Computed values

RbBa2Ta3O10 (space group Amm2); DFT-r2SCAN; ρ_calc: 7.61 g/cc; cohesive energy: 6.71 eV atom⁻¹